Computed values

formula; space group; case; method; median MFP of heat-carrying phonons [nm]; median velocity of the phonons responsible for heat conduction [km s⁻¹]; median phonon lifetime (heat-carrying modes) [ps]
GeTa2O6; Cc; T = 600 K; r2SCAN; 23; 2.7; 8.4
Sr6SnO8 (strontium tin oxide); Fm-3m; T = 600 K; r2SCAN; 23; 3.1; 6.3
NiAlCr4S8 (nickel aluminum chromium sulfide); F-43m; T = 600 K; r2SCAN; 53; 3.3; 12
CuAl3As2Se2; P-4m2; at 300 K; r2SCAN; 83; 2.5; 32